Relaxed structures from a DFT study of these cases:
- an O vacancy with added Cl near the interface of Al2O3 on As-terminated In0.5Ga0.5As(001)
- an O vacancy near the interface of Al2O3 on As-terminated In0.5Ga0.5As(001)

They can include metastable forms and reference structures, such as a clean host or a free molecule. Learned potentials proposed many of the starting structures, and made any amorphous part.

A periodic cell (Al58As56ClGa24H4In24O80, net moment 1 μB), relaxed in r2SCAN:
247
Lattice="11.849 0 0 0 11.7451 0 -0.5169 -0.4714 31.2563" pbc="T T T"
As 0.924 0.723 0.21
As 4.135 4.698 0.203
As 7.96 2.075 0.25
As 8.109 7.724 0.253
As 10.627 4.802 0.4
H 5.244 5.714 0.426
As 0.649 6.472 0.51
As 3.458 9.332 0.629
As 9.591 9.682 0.646
In 11.786 2.728 1.565
In 5.776 8.699 1.561
Ga 2.631 11.442 1.602
Ga 8.513 -0.015 1.747
In 5.707 2.913 1.685
Ga 2.609 5.686 1.903
Ga 8.986 5.911 1.855
In 11.67 8.581 1.897
As 4.086 1.276 3.006
As 10.07 1.359 3.112
As 7.366 4.392 3.11
As 4.165 7.164 3.18
As 7.239 10.152 3.206
As 1.401 4.086 3.294
As 1.376 10.108 3.302
As 10.11 7.253 3.516
Ga 8.667 2.802 4.573
In 5.632 11.634 4.638
Ga 2.825 2.69 4.673
In 5.688 5.686 4.691
Ga 2.785 8.609 4.672
In 11.564 11.585 4.671
In 11.697 5.609 4.774
Ga 8.626 8.72 4.767
As 1.397 1.262 6.122
As 7.297 1.333 6.072
As 4.101 10.12 6.136
As 4.142 4.17 6.159
As 9.997 4.194 6.153
As 1.429 7.153 6.159
As 7.256 7.197 6.157
As 10.011 10.148 6.201
In 5.735 2.736 7.642
In 11.644 2.737 7.594
Ga 2.763 5.665 7.594
Ga 8.641 5.713 7.59
In 11.635 8.618 7.611
In 5.684 8.667 7.642
Ga 2.73 11.549 7.616
Ga 8.637 11.625 7.595
As 4.109 1.265 9.085
As 10.026 1.294 9.061
As 1.374 4.232 9.056
As 7.298 4.256 9.087
As 4.096 7.138 9.059
As 10.004 7.163 9.069
As 1.374 10.09 9.088
As 7.296 10.151 9.076
Ga 2.74 2.762 10.511
Ga 8.681 2.777 10.511
In 11.577 5.658 10.529
Ga 2.726 8.576 10.527
Ga 8.65 8.668 10.535
In 11.614 11.567 10.539
In 5.669 5.698 10.566
In 5.712 11.577 10.596
As 1.345 1.343 11.97
As 7.328 1.361 12.011
As 4.095 4.189 12.029
As 10.026 4.167 12.035
As 1.313 7.127 11.978
As 7.265 7.195 11.994
As 4.13 10.014 11.971
As 10.03 10.113 12.02
Ga 2.742 -0.199 13.287
Ga 2.631 5.616 13.429
Ga 8.609 5.673 13.39
Ga 8.72 -0.078 13.465
In 5.755 2.796 13.549
In 11.605 8.605 13.489
In -0.223 2.735 13.58
In 5.71 8.622 13.574
As 4.098 1.193 14.771
As 1.351 10.222 14.792
As 3.923 7.112 14.865
As 9.929 7.085 14.865
As 7.37 10.23 14.899
As 7.277 4.38 15.04
As 10.071 1.281 15.121
As 1.361 4.193 15.077
Ga 2.78 8.845 16.239
Ga 8.726 8.711 16.313
In 5.583 -0.232 16.38
Ga 2.708 2.454 16.374
In 11.544 5.735 16.433
Ga 8.696 2.906 16.46
In 5.395 5.67 16.461
In -0.163 11.463 16.619
As 0.708 7.937 17.486
As 6.473 7.914 17.494
As 4.464 3.497 17.683
H 8.376 0.316 17.755
As 2.062 0.517 17.762
As 7.276 1.361 17.776
As 4.573 9.57 17.837
As 10.575 9.395 17.933
As 10.046 4.482 18.186
H 1.039 7.625 18.931
Al 2.987 3.965 19.417
Cl 6.882 5.189 19.367
O 9.648 -0.166 19.721
O 1.413 4.711 19.76
Al -0.148 3.795 19.853
Al 6.87 8.066 19.857
O 0.021 2.01 19.961
Al 1.58 1.083 20.051
Al 9.191 5.904 20.072
O 6.942 9.792 20.094
Al 7.481 1.804 20.197
O 4.523 0.379 20.338
Al 10.426 1.123 20.503
O 9.147 2.398 20.53
O 8.472 7.525 20.508
Al 8.387 10.756 20.51
O 2.751 2.506 20.573
O 3.799 5.163 20.566
Al 5.692 10.945 20.696
Al 4.47 1.987 20.798
O 6.075 2.766 20.757
Al 5.409 5.739 20.912
O 7.196 0.247 21.028
Al 2.137 5.868 21.05
O 5.511 7.504 20.999
O 1.185 -0.065 21.288
O 2.696 7.544 21.401
O 11.176 3.905 21.596
O 8.8 5.03 21.624
O 0.452 6.439 21.627
Al 9.901 8.251 21.596
O -0.249 8.953 21.848
O 9.172 9.894 21.84
Al 9.361 3.384 22.026
Al 4.194 8.353 21.991
O 4.827 10.055 22.029
O 10.524 0.793 22.278
O 6.264 5.174 22.375
Al 1.134 7.909 22.385
Al 0.707 10.451 22.368
O 4.385 2.703 22.515
Al 6.188 3.358 22.473
O 2 4.795 22.527
Al 0.197 5.04 22.637
O 7.823 2.626 22.666
Al 2.721 3.258 22.849
Al 7.966 5.979 22.902
O 9.36 7.214 22.985
O 2.005 9.447 23.02
Al 9.777 10.858 23.202
Al 11.423 1.88 23.361
O 1.263 2.434 23.363
Al 4.841 11.01 23.599
O 5.924 0.799 23.721
O 10.128 3.057 23.688
O 4.17 7.752 23.693
O -0.394 10.78 23.81
O 8.52 0.053 23.995
Al 7.521 1.504 23.995
O 3.578 0.538 24.134
O 1.286 7.358 24.09
O 7.136 7.144 24.182
O 6.11 3.204 24.309
O -0.374 5.223 24.329
Al 4.666 1.972 24.449
O 8.328 4.92 24.387
O 6.191 10.071 24.392
O 9.116 9.486 24.519
Al 8.87 7.764 24.606
Al 2.633 8.607 24.56
O 3.25 3.333 24.66
Al 5.454 7.231 24.777
Al 9.976 4.356 24.911
O 3.822 9.992 24.856
Al 7.78 10.493 24.98
O -0.055 1.434 25.057
Al 6.712 4.648 25.118
Al 1.523 2.402 25.259
O 5.164 5.529 25.273
Al 0.853 6.143 25.314
Al -0.114 -0.272 25.407
Al 3.058 -0.279 25.682
O 7.934 1.691 25.792
Al 3.65 4.656 25.83
O 2.503 5.921 25.94
O 1.388 10.756 25.92
O 9.606 7.002 25.953
Al 5.377 9.883 26.007
O 2.486 1.315 26.3
O 4.979 1.981 26.268
O 0.993 3.696 26.277
O 5.381 8.123 26.315
O 2.291 8.461 26.323
O 10.325 0.032 26.486
O 9.879 3.496 26.451
Al 9.578 1.691 26.581
O 7.17 10.283 26.612
Al 6.596 2.335 26.772
O 6.844 4.1 26.76
O 0.333 6.746 26.901
O 4.454 11.131 26.89
Al 10.617 7.571 27.249
O 11.182 9.267 27.271
Al 1.176 9.572 27.337
Al 3.536 2.057 27.548
O 3.558 3.877 27.46
Al 2.179 7.001 27.48
Al 1.129 3.674 28.007
Al 5.243 7.635 28.047
Al 10.662 10.839 28.003
O 3.871 6.54 28.244
Al 9.723 3.721 28.307
Al 7.735 10.03 28.28
O 9.421 1.942 28.357
O 6.94 2.034 28.437
Al 6.788 4.859 28.353
O 6.624 6.595 28.413
O 8.447 8.473 28.376
O 0.509 11.154 28.357
O 1.893 2.152 28.636
O -0.469 4.117 28.706
O 1.712 5.318 28.707
O 1.804 8.463 28.659
Al 4.787 11.234 28.658
O 8.496 4.927 28.76
O 10.376 6.768 28.835
O 4.736 9.171 28.786
O 9.092 11.123 28.75
O 4.493 1.354 28.906
Al 3.654 4.908 28.988
O 6.582 11.181 29.022
Al 8.472 6.866 29.1
Al 8.045 0.821 29.217
O 5.462 4.114 29.232
O 3.012 11.054 29.197
Al 1.586 0.473 29.357
Al -0.056 5.748 29.361
Al 3.09 9.287 29.589
Al 5.707 2.369 29.713
H 9.514 9.413 30.478

A periodic cell (Al58As56ClGa24H4In24O80, charge -1), relaxed in r2SCAN:
247
Lattice="11.849 0 0 0 11.7451 0 -0.5169 -0.4714 31.2563" pbc="T T T"
As 0.945 0.737 0.213
As 7.996 2.106 0.202
As 4.173 4.725 0.2
As 8.121 7.726 0.253
As 10.643 4.825 0.402
H 5.275 5.749 0.421
As 0.666 6.492 0.498
As 3.487 9.358 0.634
As 9.604 9.686 0.637
In 11.806 2.749 1.559
In 5.802 8.714 1.562
Ga 2.658 11.466 1.602
Ga 8.537 0.008 1.716
In 5.741 2.935 1.656
Ga 2.63 5.711 1.887
Ga 9.006 5.926 1.862
In 11.69 8.596 1.889
As 4.117 1.302 2.996
As 10.085 1.377 3.102
As 7.386 4.404 3.109
As 4.183 7.182 3.178
As 7.263 10.179 3.196
As 1.425 4.108 3.285
As 1.394 10.125 3.295
As 10.131 7.274 3.517
Ga 8.684 2.815 4.572
In 5.65 11.65 4.631
Ga 2.846 2.709 4.663
In 5.704 5.698 4.687
Ga 2.8 8.626 4.67
In 11.579 11.601 4.663
In 11.715 5.623 4.77
Ga 8.643 8.742 4.762
As 1.413 1.28 6.112
As 7.312 1.349 6.071
As 7.271 7.215 6.15
As 4.117 10.137 6.132
As 4.156 4.184 6.156
As 10.014 4.21 6.15
As 1.443 7.169 6.158
As 10.027 10.167 6.197
Ga 8.65 -0.106 7.596
In 5.745 2.749 7.643
In 11.658 2.748 7.594
Ga 2.775 5.678 7.594
Ga 8.652 5.73 7.59
In 11.646 8.632 7.611
In 5.697 8.68 7.642
Ga 2.741 11.565 7.614
As 4.118 1.28 9.085
As 10.037 1.307 9.061
As 1.385 4.245 9.055
As 7.305 4.272 9.084
As 4.109 7.148 9.056
As 10.012 7.182 9.069
As 1.383 10.106 9.084
As 7.308 10.166 9.073
Ga 2.748 2.775 10.519
Ga 8.684 2.789 10.512
In 11.583 5.668 10.53
Ga 2.733 8.585 10.523
Ga 8.657 8.684 10.548
In 11.62 11.576 10.548
In 5.724 -0.154 10.598
In 5.677 5.71 10.576
As 1.348 1.357 11.972
As 7.333 1.375 12.016
As 4.104 4.199 12.036
As 10.021 4.184 12.027
As 1.32 7.137 11.972
As 7.272 7.207 12.001
As 4.144 10.018 11.957
As 10.033 10.132 12.034
Ga 2.753 -0.199 13.274
Ga 2.633 5.628 13.437
Ga 8.611 5.681 13.411
Ga 8.717 -0.057 13.496
In 11.604 8.602 13.494
In 11.611 2.75 13.577
In 5.764 2.807 13.57
In 5.713 8.632 13.583
As 4.099 1.19 14.76
As 1.359 10.223 14.767
As 3.932 7.122 14.865
As 9.933 7.09 14.879
As 7.367 10.235 14.914
As 10.053 1.33 15.145
As 1.337 4.209 15.064
As 7.278 4.391 15.062
Ga 2.782 8.854 16.237
Ga 2.671 2.447 16.341
Ga 8.724 8.715 16.337
In 5.583 -0.216 16.398
Ga 8.696 2.964 16.55
In 5.391 5.684 16.491
In 11.515 5.714 16.475
In -0.176 11.466 16.577
As 0.703 7.942 17.469
As 4.39 3.51 17.632
As 6.497 7.901 17.557
As 2.052 0.49 17.714
H 8.375 0.324 17.759
As 7.271 1.365 17.805
As 4.581 9.57 17.834
As 10.585 9.424 17.913
As 9.975 4.562 18.247
H 1.041 7.663 18.919
Cl 6.673 5.052 19.31
Al 2.942 3.944 19.406
O 9.626 -0.214 19.736
Al -0.2 3.737 19.842
O 1.347 4.673 19.76
O -0.007 1.952 19.917
Al 1.572 1.056 20.004
Al 6.618 8.023 19.984
Al 7.467 1.755 20.245
Al 9.14 6.17 20.212
O 6.925 9.731 20.161
O 4.539 0.333 20.332
Al 10.405 1.08 20.511
O 9.138 2.355 20.532
O 2.737 2.452 20.491
Al 8.405 10.664 20.55
O 3.709 5.112 20.58
Al 4.427 1.932 20.82
O 6.035 2.681 20.783
Al 5.706 10.921 20.754
Al 5.317 5.747 20.893
O 5.166 7.52 20.933
O 7.707 7.103 21.009
O 7.223 0.185 21.072
Al 2.06 5.817 21.056
O 1.273 -0.072 21.284
O 2.587 7.488 21.418
Al 10.141 8.163 21.546
O 11.183 3.823 21.602
O 8.836 5.003 21.598
O 0.372 6.42 21.68
O 9.26 9.794 21.824
O -0.117 8.993 21.865
Al 9.335 3.383 22.007
Al 4.009 8.402 22.03
O 4.802 10.055 22.069
O 10.555 0.771 22.281
O 6.174 5.161 22.346
Al 1.133 7.867 22.434
Al 0.824 10.454 22.378
O 4.319 2.667 22.523
Al 6.162 3.366 22.455
O 1.924 4.754 22.546
O 7.798 2.609 22.642
Al 7.896 6.165 22.636
Al 0.122 5.005 22.651
Al 2.69 3.256 22.924
O 9.485 7.2 22.98
O 2.135 9.411 23.003
Al 9.828 10.753 23.203
Al 11.383 1.892 23.374
O 1.253 2.374 23.437
Al 4.852 11.003 23.623
O 5.934 0.792 23.713
O 10.091 3.07 23.685
O 4.133 7.745 23.72
O -0.32 10.777 23.806
Al 7.561 1.439 23.931
O 8.553 -0.014 23.952
O 7.14 7.225 24.095
O 3.59 0.529 24.158
O 1.261 7.391 24.151
O 6.069 3.225 24.285
O 8.298 4.998 24.311
Al 4.675 1.974 24.433
O -0.383 5.209 24.352
O 6.211 10.074 24.408
O 9.167 9.444 24.534
Al 8.905 7.703 24.556
Al 2.663 8.591 24.603
O 3.243 3.347 24.689
Al 5.484 7.268 24.74
Al 9.9 4.42 24.868
O 3.842 9.989 24.895
Al 6.718 4.682 25.031
Al 7.822 10.447 24.978
O -0.168 1.467 25.125
Al 1.487 2.401 25.305
O 5.178 5.571 25.258
Al 0.84 6.125 25.336
Al -0.111 -0.279 25.409
Al 3.074 -0.28 25.701
O 7.989 1.694 25.715
Al 3.681 4.683 25.824
O 1.397 10.76 25.932
O 2.501 5.919 25.951
O 9.608 6.976 25.957
Al 5.407 9.894 26.024
O 2.481 1.315 26.315
O 5.001 1.976 26.254
O 0.985 3.7 26.314
O 5.41 8.131 26.309
O 9.875 3.539 26.405
O 2.309 8.465 26.36
O 10.312 -0.031 26.471
Al 9.673 1.702 26.473
O 7.202 10.287 26.617
Al 6.644 2.35 26.683
O 6.86 4.119 26.69
O 0.34 6.732 26.935
O 4.477 11.145 26.904
Al 10.616 7.562 27.246
O 11.2 9.25 27.294
Al 1.186 9.57 27.357
Al 3.57 2.067 27.53
O 3.586 3.886 27.451
Al 2.19 6.997 27.496
Al 1.139 3.674 28.037
Al 5.262 7.636 28.031
Al 10.67 10.829 27.999
Al 9.737 3.726 28.233
O 3.889 6.542 28.243
O 9.474 1.935 28.272
Al 6.808 4.854 28.291
Al 7.749 10.039 28.289
O 6.979 2.041 28.36
O 6.64 6.589 28.4
O 8.447 8.477 28.394
O 0.517 11.157 28.364
O 1.918 2.159 28.65
O -0.47 4.122 28.709
O 8.507 4.914 28.732
O 1.731 5.312 28.724
O 1.816 8.462 28.686
Al 4.81 11.251 28.662
O 10.368 6.77 28.839
O 4.756 9.167 28.786
O 9.114 11.122 28.765
O 4.519 1.366 28.898
Al 3.686 4.906 28.979
O 6.599 11.196 29.02
Al 8.47 6.858 29.087
Al 8.1 0.853 29.151
O 5.497 4.114 29.203
O 3.032 11.061 29.2
Al -0.054 5.759 29.343
Al 1.603 0.479 29.354
Al 3.115 9.292 29.589
Al 5.767 2.371 29.653
H 9.529 9.404 30.468

A periodic cell (Al58As56ClGa24H4In24O80, net moment 1 μB), relaxed in r2SCAN:
247
Lattice="11.849 0 0 0 11.7451 0 -0.5169 -0.4714 31.2563" pbc="T T T"
As 0.943 0.735 0.207
As 7.983 2.098 0.224
As 4.162 4.717 0.199
As 8.118 7.731 0.249
As 10.64 4.816 0.399
H 5.267 5.738 0.428
As 0.662 6.485 0.504
As 3.483 9.352 0.625
As 9.601 9.689 0.641
In 11.801 2.741 1.56
In 5.794 8.713 1.563
Ga 2.651 11.458 1.598
Ga 8.53 0.001 1.733
In 5.728 2.926 1.672
Ga 2.624 5.701 1.894
Ga 8.999 5.923 1.855
In 11.682 8.591 1.893
As 4.104 1.292 3.003
As 10.082 1.372 3.109
As 7.381 4.401 3.111
As 4.176 7.178 3.18
As 7.256 10.169 3.204
As 1.416 4.1 3.29
As 1.389 10.119 3.296
As 10.123 7.265 3.517
Ga 8.677 2.811 4.574
In 5.642 11.643 4.636
Ga 2.836 2.701 4.669
In 5.697 5.693 4.687
Ga 2.793 8.62 4.672
In 11.573 11.593 4.666
In 11.707 5.617 4.772
Ga 8.636 8.731 4.766
As 1.405 1.271 6.12
As 7.305 1.342 6.075
As 4.109 10.13 6.138
As 4.149 4.179 6.159
As 10.006 4.205 6.155
As 1.436 7.162 6.162
As 7.264 7.206 6.156
As 10.02 10.158 6.202
Ga 8.642 -0.114 7.598
In 5.738 2.742 7.643
In 11.649 2.742 7.594
Ga 2.767 5.671 7.595
Ga 8.645 5.722 7.594
In 11.639 8.624 7.612
In 5.689 8.672 7.643
Ga 2.734 11.557 7.618
As 4.111 1.274 9.091
As 10.029 1.3 9.065
As 1.377 4.236 9.06
As 7.299 4.261 9.092
As 4.1 7.142 9.062
As 10.005 7.174 9.076
As 1.376 10.096 9.092
As 7.298 10.157 9.081
Ga 2.738 2.765 10.52
Ga 8.678 2.777 10.515
In 11.575 5.658 10.529
Ga 2.725 8.577 10.528
Ga 8.649 8.676 10.546
In 11.612 11.569 10.546
In 5.668 5.701 10.572
In 5.71 11.58 10.6
As 1.34 1.344 11.981
As 7.327 1.36 12.022
As 4.091 4.194 12.041
As 10.019 4.17 12.036
As 1.309 7.127 11.98
As 7.264 7.197 12.004
As 4.127 10.014 11.973
As 10.026 10.125 12.038
Ga 2.733 11.537 13.292
Ga 2.621 5.619 13.439
Ga 8.607 5.671 13.4
Ga 8.709 -0.074 13.494
In 11.598 8.598 13.492
In 11.61 2.736 13.582
In 5.748 2.791 13.556
In 5.707 8.626 13.578
As 4.093 1.179 14.772
As 1.335 10.214 14.799
As 3.912 7.127 14.867
As 9.921 7.085 14.878
As 7.366 10.219 14.924
As 7.261 4.387 15.05
As 1.339 4.191 15.082
As 10.057 1.304 15.156
Ga 8.712 8.692 16.344
Ga 2.773 8.851 16.254
In 5.576 -0.238 16.395
Ga 2.681 2.434 16.358
In 11.529 5.734 16.449
Ga 8.642 2.913 16.491
In 5.364 5.673 16.461
In -0.185 11.45 16.63
As 0.701 7.929 17.505
As 4.418 3.499 17.648
As 6.477 7.884 17.551
As 2.053 0.483 17.741
H 8.374 0.314 17.767
As 7.264 1.348 17.813
As 4.573 9.563 17.856
As 10.56 9.376 17.963
As 10.011 4.526 18.229
H 1.034 7.614 18.95
Cl 6.757 5.055 19.314
Al 2.942 3.941 19.391
O 9.643 -0.207 19.739
O 1.355 4.681 19.746
O 0.006 1.966 19.933
Al -0.186 3.745 19.863
Al 1.584 1.061 20.026
Al 6.675 8.042 19.958
Al 8.909 5.878 20.064
O 6.936 9.748 20.15
Al 7.478 1.764 20.246
O 4.544 0.358 20.334
Al 10.422 1.085 20.514
O 9.15 2.359 20.535
O 2.743 2.47 20.497
O 3.721 5.132 20.546
Al 8.403 10.693 20.542
Al 5.702 10.932 20.739
Al 4.442 1.961 20.809
O 6.055 2.713 20.771
Al 5.312 5.744 20.897
O 7.918 7.177 20.909
Al 2.064 5.84 21.025
O 5.265 7.511 20.962
O 7.22 0.199 21.067
O 1.253 -0.066 21.299
O 2.611 7.504 21.397
O 11.182 3.846 21.611
O 8.818 4.965 21.599
O 0.363 6.437 21.639
Al 10.088 8.214 21.614
O 9.238 9.819 21.833
O -0.145 8.989 21.87
Al 9.352 3.35 22.036
Al 4.046 8.398 22.02
O 4.805 10.059 22.052
O 10.554 0.782 22.288
O 6.22 5.178 22.313
Al 1.14 7.875 22.42
Al 0.807 10.457 22.392
O 4.342 2.707 22.507
Al 6.179 3.372 22.456
O 1.948 4.8 22.523
O 7.807 2.599 22.647
Al 0.144 5.028 22.646
Al 7.937 6.149 22.66
Al 2.711 3.298 22.91
O 9.502 7.189 22.975
O 2.113 9.411 23.003
Al 9.824 10.797 23.209
Al 11.417 1.897 23.374
O 1.268 2.434 23.4
Al 4.847 11.012 23.615
O 5.927 0.801 23.71
O 10.104 3.055 23.701
O 4.149 7.749 23.704
O -0.333 10.775 23.814
O 8.543 0.005 23.965
Al 7.545 1.455 23.959
O 3.586 0.543 24.145
O 7.16 7.234 24.061
O 1.276 7.368 24.126
O 6.088 3.232 24.28
O 8.316 4.999 24.308
O -0.38 5.214 24.341
Al 4.675 1.984 24.438
O 6.208 10.076 24.394
O 9.162 9.453 24.514
Al 8.914 7.715 24.562
Al 2.664 8.59 24.595
O 3.261 3.367 24.676
Al 5.5 7.273 24.73
Al 9.923 4.407 24.884
O 3.839 9.996 24.878
Al 7.814 10.451 24.971
O -0.081 1.454 25.087
Al 6.738 4.674 25.052
O 5.203 5.574 25.244
Al 1.513 2.417 25.285
Al 0.856 6.114 25.333
Al -0.095 -0.266 25.414
Al 3.076 -0.268 25.695
O 7.961 1.694 25.744
Al 3.699 4.695 25.828
O 2.521 5.933 25.943
O 1.408 10.766 25.93
O 9.613 6.982 25.952
Al 5.404 9.897 26.015
O 2.496 1.331 26.305
O 4.998 1.993 26.253
O 0.997 3.724 26.289
O 5.418 8.133 26.295
O 2.309 8.47 26.347
O 9.872 3.527 26.422
O 10.327 0.015 26.472
Al 9.617 1.706 26.53
O 7.2 10.286 26.607
Al 6.626 2.354 26.723
O 6.865 4.12 26.708
O 0.345 6.742 26.916
O 4.482 11.155 26.89
Al 10.624 7.572 27.243
O 11.198 9.267 27.274
Al 1.189 9.579 27.35
Al 3.563 2.078 27.538
O 3.589 3.898 27.451
Al 2.192 7.005 27.491
Al 1.143 3.69 28.018
Al 5.265 7.644 28.025
Al 10.672 10.843 27.996
O 3.893 6.551 28.238
O 9.451 1.948 28.313
Al 9.737 3.734 28.267
Al 6.808 4.866 28.309
Al 7.753 10.041 28.281
O 6.967 2.048 28.392
O 6.644 6.601 28.395
O 8.46 8.482 28.38
O 0.52 11.165 28.356
O 1.914 2.169 28.636
O -0.461 4.131 28.701
O 8.509 4.93 28.74
O 1.732 5.328 28.713
O 1.816 8.47 28.674
Al 4.808 11.256 28.655
O 10.381 6.778 28.834
O 4.756 9.179 28.769
O 9.111 11.132 28.752
O 4.515 1.373 28.898
Al 3.685 4.919 28.983
O 6.6 11.198 29.013
Al 8.479 6.87 29.09
Al 8.074 0.843 29.183
O 5.492 4.126 29.211
O 3.031 11.066 29.188
Al 1.603 0.487 29.351
Al -0.048 5.764 29.352
Al 3.116 9.298 29.582
Al 5.747 2.383 29.681
H 9.525 9.417 30.474

A periodic cell (Al58As56ClGa24H4In24O80, charge +1), relaxed in r2SCAN:
247
Lattice="11.849 0 0 0 11.7451 0 -0.5169 -0.4714 31.2563" pbc="T T T"
As 0.916 0.714 0.219
As 4.136 4.696 0.209
As 7.963 2.08 0.259
As 8.11 7.729 0.259
As 10.629 4.805 0.404
H 5.245 5.714 0.428
As 0.653 6.473 0.519
As 3.463 9.333 0.64
As 9.597 9.684 0.647
In 11.789 2.728 1.563
In 5.783 8.703 1.562
Ga 2.634 11.443 1.604
Ga 8.52 -0.014 1.749
In 5.711 2.909 1.69
Ga 2.612 5.687 1.908
Ga 8.989 5.912 1.856
In 11.675 8.583 1.899
As 4.091 1.273 3.004
As 10.076 1.361 3.11
As 7.373 4.391 3.108
As 4.173 7.164 3.176
As 7.248 10.151 3.205
As 1.407 4.082 3.292
As 1.384 10.105 3.301
As 10.117 7.252 3.514
Ga 8.674 2.802 4.566
In 5.64 11.633 4.63
Ga 2.833 2.687 4.665
In 5.695 5.685 4.681
Ga 2.794 8.606 4.664
In 11.572 11.586 4.66
In 11.705 5.607 4.765
Ga 8.635 8.72 4.759
As 1.409 1.256 6.111
As 7.309 1.329 6.064
As 4.153 4.166 6.148
As 10.007 4.194 6.145
As 7.267 7.193 6.144
As 4.112 10.116 6.127
As 1.44 7.149 6.151
As 10.024 10.147 6.189
In 5.747 2.735 7.624
In 11.657 2.733 7.571
Ga 2.776 5.659 7.576
Ga 8.651 5.714 7.572
In 11.648 8.618 7.591
In 5.698 8.662 7.621
Ga 2.742 11.544 7.599
Ga 8.653 11.622 7.578
As 10.045 1.29 9.045
As 1.39 4.222 9.037
As 4.115 7.131 9.04
As 10.014 7.167 9.05
As 4.123 1.26 9.066
As 7.313 4.253 9.071
As 1.389 10.085 9.074
As 7.315 10.142 9.054
Ga 2.754 2.751 10.485
Ga 8.702 2.776 10.481
In 5.685 5.693 10.543
In 11.588 5.652 10.486
Ga 2.746 8.568 10.495
Ga 8.666 8.667 10.514
In 11.635 11.567 10.519
In 5.734 11.572 10.558
As 1.331 7.112 11.937
As 4.158 10.007 11.936
As 1.368 1.336 11.96
As 7.348 1.355 11.978
As 4.11 4.177 12.004
As 10.049 4.164 12.006
As 7.285 7.185 11.978
As 10.044 10.12 12.004
Ga 2.781 11.535 13.25
Ga 8.742 -0.058 13.438
Ga 2.624 5.589 13.383
Ga 8.635 5.661 13.358
In -0.219 8.595 13.431
In 5.772 2.777 13.505
In 5.731 8.62 13.536
In -0.2 2.746 13.551
As 1.371 10.216 14.734
As 4.118 1.187 14.757
As 3.934 7.083 14.799
As 9.976 7.066 14.824
As 7.4 10.229 14.866
As 7.299 4.356 15.008
As 10.094 1.303 15.107
As 1.384 4.18 15.075
Ga 2.704 8.741 16.147
Ga 8.853 8.758 16.226
In 5.668 -0.173 16.347
Ga 2.734 2.436 16.374
Ga 8.671 2.874 16.442
In 5.376 5.608 16.382
In 11.552 5.712 16.42
In -0.12 11.473 16.551
As 6.575 7.842 17.295
As 0.693 7.927 17.465
As 4.595 9.513 17.638
As 2.084 0.491 17.743
As 4.481 3.494 17.688
H 8.418 0.31 17.778
As 7.311 1.345 17.824
As 10.618 9.452 17.878
As 10.075 4.419 18.182
H 1.076 7.678 18.91
Al 2.972 3.973 19.395
Cl 6.836 5.318 19.388
Al 5.95 8.445 19.465
O 9.62 -0.23 19.741
O 1.374 4.688 19.746
Al -0.151 3.713 19.851
Al 1.597 1.048 20.035
O 0.014 1.938 19.969
Al 9.052 5.78 19.975
O 6.833 9.794 20.131
O 4.583 0.409 20.332
Al 7.488 1.774 20.262
O 9.328 7.426 20.293
Al 10.411 1.06 20.514
O 9.157 2.361 20.547
O 2.747 2.489 20.488
Al 8.37 10.654 20.519
O 3.752 5.179 20.554
Al 4.462 2.023 20.773
O 6.087 2.774 20.757
Al 5.318 5.862 20.938
O 5.223 7.63 20.914
Al 5.724 11.027 20.865
Al 2.061 5.847 21.027
O 7.259 0.218 21.116
O 1.257 -0.09 21.303
O 2.58 7.515 21.389
O 11.155 3.881 21.578
O 8.778 5.019 21.601
O 0.337 6.419 21.644
Al 9.994 8.24 21.654
O -0.202 8.967 21.876
O 9.176 9.846 21.865
Al 9.351 3.374 22.027
Al 3.945 8.481 22.074
O 4.767 10.118 22.094
O 10.544 0.749 22.288
O 6.233 5.244 22.346
Al 1.094 7.861 22.41
Al 0.77 10.439 22.389
O 4.35 2.75 22.485
Al 6.162 3.406 22.461
O 1.958 4.813 22.523
O 7.8 2.646 22.663
Al 0.153 5.003 22.652
Al 2.711 3.304 22.905
Al 7.965 5.97 22.915
O 9.329 7.212 23
O 2.119 9.396 22.965
Al 9.789 10.843 23.208
Al 11.424 1.863 23.366
O 1.249 2.464 23.37
O 5.906 0.827 23.711
O 10.126 3.045 23.683
O 4.12 7.747 23.718
Al 4.819 11.04 23.664
O -0.364 10.742 23.819
O 8.525 0.052 23.993
Al 7.517 1.5 23.982
O 1.23 7.401 24.128
O 3.567 0.56 24.177
O 7.114 7.132 24.202
O 6.072 3.248 24.289
O -0.399 5.217 24.344
O 8.313 4.904 24.382
O 6.184 10.107 24.423
Al 4.66 1.998 24.469
O 9.113 9.486 24.537
Al 8.845 7.765 24.626
Al 2.625 8.598 24.618
O 3.24 3.349 24.68
Al 5.428 7.237 24.786
Al 9.958 4.339 24.923
O 3.807 9.998 24.89
O -0.041 1.404 25.047
Al 7.787 10.503 25.002
Al 6.692 4.665 25.133
Al 1.506 2.392 25.282
O 5.139 5.542 25.295
Al 0.808 6.158 25.34
Al -0.118 -0.294 25.422
Al 3.052 -0.272 25.726
O 7.911 1.691 25.785
Al 3.628 4.673 25.858
O 2.464 5.923 25.943
O 1.389 10.74 25.932
O 9.59 6.998 25.964
Al 5.384 9.89 26.042
O 2.473 1.318 26.332
O 4.97 2.001 26.278
O 0.969 3.684 26.292
O 5.371 8.129 26.323
O 2.285 8.453 26.365
O 10.313 0.033 26.488
O 9.862 3.481 26.458
Al 9.549 1.683 26.597
O 7.177 10.278 26.632
Al 6.587 2.338 26.786
O 6.838 4.103 26.765
O 0.301 6.757 26.925
O 4.463 11.148 26.91
Al 10.576 7.585 27.278
O 11.169 9.276 27.283
Al 1.162 9.568 27.368
O 3.536 3.883 27.478
Al 2.148 6.989 27.516
Al 3.524 2.064 27.577
Al 1.117 3.675 28.023
Al 10.654 10.848 28.016
Al 5.226 7.634 28.055
O 3.858 6.535 28.249
Al 9.711 3.715 28.325
Al 7.739 10.019 28.301
O 9.406 1.935 28.369
O 6.93 2.023 28.445
Al 6.779 4.866 28.36
O 6.614 6.601 28.422
O 8.468 8.462 28.365
O 0.503 11.162 28.361
O 1.887 2.159 28.661
O 11.368 4.115 28.715
O 1.694 5.329 28.712
O 1.782 8.46 28.69
Al 4.783 11.235 28.682
O 8.484 4.924 28.769
O 4.723 9.171 28.79
O 9.087 11.122 28.764
O 4.488 1.355 28.925
O 10.36 6.764 28.859
Al 3.648 4.909 29.008
O 6.579 11.167 29.042
Al 8.465 6.863 29.119
Al 8.031 0.812 29.236
O 5.456 4.113 29.233
O 3.002 11.053 29.202
Al 1.578 0.476 29.373
Al -0.075 5.746 29.379
Al 3.08 9.287 29.603
Al 5.705 2.372 29.729
H 9.527 9.408 30.481
